DFT results

Formula & Symmetry & Functional & Small-sphere absorption in water over the 400–700 nm range [μm²/μm³] & Small-sphere absorption in water over the 700–1350 nm range [μm²/μm³] \\
\hline
La$_{2}$In & Cmcm & r²SCAN & 16 & 4.4 \\
MgTaPd$_{4}$ & C2/m & r²SCAN & 13 & 5.7 \\
ScPTe & Pmmn & r2SCAN+rVV10 & 14 & 7.2 \\
YAuAl & Pnma & r²SCAN & 22 & 6.0 \\